Calculated properties

| Crystal | Symmetry | Functional | dω/dP of the highest-frequency Γ-point mode [cm⁻¹ per GPa] | Mode Grüneisen parameter of the highest-frequency zone-center phonon | Pressure derivative of the highest Raman-active phonon frequency [cm⁻¹ per GPa] | Minimum Grüneisen parameter of zone-center modes above 50 cm⁻¹ | Bulk modulus K under hydrostatic loading [GPa] | Frequency of the highest optical mode at q = 0 neglecting LO–TO splitting [cm^-1] |
|---|---|---|---|---|---|---|---|---|
| NbAu | Pmmn, orthorhombic | r2SCAN | 2.02 | 1.70 | 2.02 | 1.70 | 189 | 224 |